With rVV10, we obtain for C6H2B2Cl2O4 (space group P-1, #2) (under 2 GPa) a mean electron mass of 1.48 electron masses.
Calculations on In2ScB2N5 (space group Cm, #8) (same cell size and shape as In2AlB2N5) with LAK yield a theoretical band gap of 2.1 eV.
With LDA, we obtain for ordered PbS0.25Se0.5Te0.25 (space group I-42m, #121) a volume of 38 Å³ per atom.
With HSE, we obtain for VSnS3Se (space group Ima2) (remark: doubtful: the run may have ended in a false, metastable or unconverged electronic or spin state) a largest spin moment on one atom of 1.456 μB.
Calculations on InSiO3 (space group P-31m, #162) (-1% [1-100] uniaxial strain) with mBJ yield a hole mass (harmonic mean over directions) of 1.274 m_e.
With r2SCAN+D3(BJ), we obtain for NbRe2S2Se4 (space group P3m1, #156) a density of 7.544 g/cm³, a mean distance to the nearest neighbour of 2.494 Å, a lattice constant a of 3.376 Å, a lattice constant c of 18.85 Å and a mean distance from the Re site to its 6 nearest neighbours of 2.502 Å.
With r²SCAN, we obtain for PdAl2 (space group Fm-3m, #225) (under 16 GPa) a volume of 15 Å³ per atom.
Calculations on CsGeI2Br (space group Pmmm, #47) with PBEsol+D3(BJ) yield a hole mass (harmonic mean over directions) of 0.260 m_e.
With HSE, we obtain for Fr2NiF6 (space group Fm-3m, #225) (ε_biax = +0.75% in the (001) plane) (remark: doubtful) a mean electron mass of 5.10 electron masses.
When unstrained PbTe (rock-salt, Fm-3m) is measured, the refractive index is 5.65 (near infrared). Calculations on lead(II) telluride (space group P6_3/mmc, #194) (+2% [0001] uniaxial strain) with PBEsol0 yield an onset of strong absorption (10 per μm) of 2.259 eV, a reflectance at 589 nm of 47.00 %, a refractive index at 589 nm of 5.357, an extinction coefficient at 589 nm of 0.149, a refractive index at 193 nm of 0.660 and an extinction coefficient at 193 nm of 2.208.
With GGA-PBEsol, we obtain for PtNiGe2 (space group Pm, #6) (ε_biax = -2.4% in the (100) plane) a density of states within about 0.4 eV of the Fermi level of 0.331 states/eV per atom, an energy relative to the unstrained cell of 13.05 meV/atom and a mean in-plane stress, positive in tension of -5.918 GPa.
Calculations on tetrabromosilane (space group I-43m, #217) with r2SCAN+D4 yield a median energy of the optical transitions of 9.415 eV.
Calculations on dihafnium silicide (space group P-62m, #189) with BEEF-vdW yield a volume of 19 Å³ per atom.
Calculations on Ca4RuO6 (space group R-3c) (-0.8% uniaxial strain along [0001]) with PBEsol+DMFT yield a largest lasting moment of a d shell in the paramagnet of 1.678 μB and a largest instantaneous moment of a d shell of 2.042 μB.
With r²SCAN, we obtain for ScBiS3 (space group R3c, #161) (ε_biax = +2% in the (0001) plane) (remark: doubtful: two programs disagree under PBEsol) a hole mass (harmonic mean over directions) of 1.039 m_e.
Calculations on Cd3Y3RhCuZn (space group P-62c, #190) with MACE-MPA-0 (machine-learned potential) yield an elastic constant C44 of 44.65 GPa, a Poisson's ratio (Hill average) of 0.324, a longitudinal speed of sound in a polycrystal of 3.889 km/s, a transverse speed of sound in a polycrystal of 1.986 km/s and an elastic Debye temperature of 238.0 K.
Calculations on Ti4CoCu8Al3 (space group P4/mmm, #123) (under 8 GPa) with r²SCAN yield a lattice constant a of 2.838 Å, a lattice constant c of 25.25 Å, a density of 6.856 g/cm³, a mean distance to the nearest neighbour of 2.509 Å, a shortest distance from Co to its first shell of neighbours of 2.408 Å and a longest distance from Co to its first shell of neighbours of 2.408 Å.
Calculations on Tl2PbMo2O8 (space group R-3m, #166) with AM05 (remark: doubtful: it includes the strain energy of another functional's geometry) yield an energy of formation of -1.7 eV per atom.
With HSEsol, we obtain for CaBeAsH (space group P3m1, #156) (same cell size and shape as CaBePH) a theoretical smallest direct gap of 2.862 eV and a hole mass (harmonic mean over directions) of 0.385 m_e.
Calculations on Ru3Co2 (space group I4/mmm) (+2.4% uniaxial strain along [001], other dimensions held) with LDA (remark: doubtful) yield a net moment of 0.4 μB per atom.
Calculations on CsAgPtF6 (space group P312, #149) (same cell size and shape as RbAgPtF6) with r²SCAN yield a theoretical smallest direct gap of 2.453 eV.
Calculations on HgInGa4Te8 (space group P-42m) with PET-MAD-S 1.6 (machine-learned potential) (remark: without LO-TO splitting) yield a top optical phonon of 223 cm⁻¹.
Calculations on Zn4TeSSe2 (space group Cm) with HSE06@PBE yield a theoretical band gap of 1.8 eV.
With r2SCAN+D3(BJ), we obtain for CaBi2S4 (space group R-3m) a theoretical smallest direct gap of 1.552 eV.